Computed values

Compound	Space group	System	Theory	Remark	Result
zinc blende GaN co-doped with 25% Mg and 25% Zr on the cation sites	-	fully relaxed, single Ga24Mg12Zr12N48 SQS	r2SCAN+rVV10	-	volume per cation site 25.40 Å³
In-Zn-O in the amorphous phase (In:Zn at. ratio 5:1)	-	In atom (bonded to 6 O; 3.80 Å from the defect) at an O vacancy (charge +2; the missing O was bonded to 1 In and 2 Zn; nearest metals In at 2.4 Å, Zn at 2.4 Å, Zn at 2.7 Å, In at 3.6 Å and In at 3.7 Å)	r2SCAN	not checked against measurements; a learned potential made the glass; without the cell's charged background, about 0.2 eV higher per unit of positive charge; with the core hole its sign may differ	initial-state In 1s binding-energy shift (relative to its element's mean in the defect-free film) 0.42 eV; initial-state In 1s binding-energy shift (relative to the same atom without the defect) 0.04 eV
the gas-phase dissociative ionization e⁻ + styrene → Ph⁺ + C2H3 + 2 e⁻	-	-	B2GP-PLYP-D3(BJ)//ωB97X-D3(BJ)	this method's mean absolute error is over its lab check's limit	thermochemical threshold energy at 0 K 13.12 eV
cluster of 3 Mg atoms on the clean Ti termination of TiN(111)	-	lowest-lying isomer found, unreacted with the support	RPBE	the same calculation in r2SCAN+rVV10 missed its lab check; the program warned about an electronic state; the slab's magnetism may be an artefact	binding energy per atom against isolated adatoms (positive if bound) 0.06 eV; energy to detach one atom as an isolated adatom 0.14 eV
polar dissociation of an isolated Y(SiH3)Cl2 molecule to YCl2⁺ and SiH3⁻ by electron impact	-	-	r2SCAN-D4//ωB97X-D3(BJ)	not checked against measurements	thermochemical threshold energy at 0 K 7.55 eV
amorphous SiO2 surface bearing 4.1 OH groups per nm²	-	reaction MoF6 → MoF5* + F* at a full inhibitor layer of butylphosphonic acid (bound by BuPO3H2 + OH* → PC4H10O3* + H2O; 3.4 per nm²), less one molecule per cell,, supercell area 1.45 nm², p_gas = 10 Pa	transition-state theory on rev-vdW-DF2//r2SCAN+rVV10	not checked against measurements; an unconfirmed saddle; one patch of a glass that a learned potential made; the slab has a lower form; with estimated vibrations	log10 of the rate constant of the reaction from the adsorbed state in s⁻¹ (400 °C) 1.4
amorphous HfO2 surface bearing 6.7 OH groups per nm²	-	methoxo(methyl)bis(methylcyclopentadienyl)hafnium adsorbed on a full inhibitor layer of (dimethylamino)trimethylsilane (bound by SiMe3(NMe2) + H* → SiC3H9* + C2H7N; 2.5 per nm²), less one molecule per cell,, lateral cell area: 1.19 nm²	ωB97M-V//r2SCAN+rVV10	not checked against measurements; one patch of a glass that a learned potential made	molecular adsorption energy (negative if bound) -1.35 eV
Ta2N	P-31m	Ru migration by the interstitial mechanism	optB86b-vdW on r2SCAN geometries	not checked against measurements; a lower, disordered structure isn't counted	migration barrier (within the (001) plane) 0.65 eV; migration barrier (in all three dimensions) 1.53 eV; solution energy at the highest saddle (against bulk Ru) 7.18 eV
pair of neutral Sc and Ag atoms in vacuum	-	lowest state found, φ defined by V(r) = (Z_1Z_2e²/4πε_0r)φ(r)	scalar-relativistic r2SCAN	not checked against measurements	screening function (1.2 Å apart) 0.00438; screening function (1.3 Å apart) 0.00307; screening function (1.4 Å apart) 0.00213; screening function (1.5 Å apart) 0.00146; screening function (1.6 Å apart) 0.000970; screening function (1.8 Å apart) 0.000371
bare Ru(0001) slab	-	reaction HfCp(NMe2)3 → C11H22HfN3* + H* (by C-H scission; HfCp(NMe2)3 = (cyclopentadienyl)tris(dimethylamido)hafnium) at a full inhibitor layer of butanoic acid (bound by nPrCOOH → C4H7O2* + ½ H2; 6.3 per nm²), less one molecule per cell,, supercell area 1.57 nm², p_gas = 10 Pa	transition-state theory on optB88-vdW//r2SCAN+rVV10	not checked against measurements; from a constrained structure, not a true saddle; the final products' energy is unknown; with estimated vibrations	log10 of the net rate per site in s⁻¹, ignoring competing reactions (150 °C) -61.0; log10 of the net rate per site in s⁻¹, ignoring competing reactions (250 °C) -50.7; log10 of the net rate per site in s⁻¹, ignoring competing reactions (350 °C) -43.7
dissociative electron ionisation of an isolated CHI molecule into CI⁺, atomic hydrogen and 2 outgoing electrons	-	-	PBE0-D3(BJ)//ωB97X-D3(BJ)	a ground state's spin is unsure	thermochemical threshold energy at 0 K 12.07 eV
In-Ga-O in the amorphous phase (In:Ga at. ratio 2:1)	-	In atom (with a share of the trapped electrons; neighbours O at 2.11, 2.17, 2.33, 2.37 and 2.44 Å; nearest metal Ga at 2.60 Å; 2.51 Å from the defect) at interstitial H (charge -1; as a hydroxyl; nearest metals In at 2.4 Å, In at 2.5 Å, In at 2.6 Å, Ga at 2.8 Å and In at 3.1 Å)	HSE06 ΔSCF on r2SCAN geometries	not checked against measurements; a learned potential made the glass; the structure isn't a minimum in HSE06; it may ionize in a larger cell; metals trap two of the electrons, and in HSE06 such forms are almost never as stable as charge +1; without the cell's charged background, about 0.2 eV higher per unit of positive charge	core-level In 3d binding-energy shift (relative to its element's mean in the defect-free film) -0.85 eV